Computed values

When the (010) facet of Cs$_{2}$BaCd$_{2}$O$_{4}$ in C2/m, No. 12 (slab thickness = 7.9 Å) is calculated with DFT-LDA, the γ$_{surf}$ is 0.70 J/m2.